- Si, complex formed by substitutional S and substitutional Ga, charge 0, spin 1/2, about C3v symmetry, nucleus: Si with 4 Si at 2.36 to 2.37 Å, 5.88 Å from the atom with the most spin, mean of 6 alike: HSE06 (remark: probably depends on the cell's size) site spin magnetisation (Voronoi-cell integration) 0.008 electrons, spin-up minus spin-down s occupation in the atom's PAW sphere 0.002 electrons, local p-channel spin population (PAW-sphere projection) 0.001 electrons
- monoclinic ZrO2 in P21/c, no. 14, substitutional Os impurity at the Zr site, charge -1, spin 1/2, about C1 symmetry, nucleus: Zr with 7 O at 2.04 to 2.29 Å, 3.34 Å from the atom with the most spin: r2SCAN on HSE06 geometries site spin magnetisation (Voronoi-cell integration) 0.001 electrons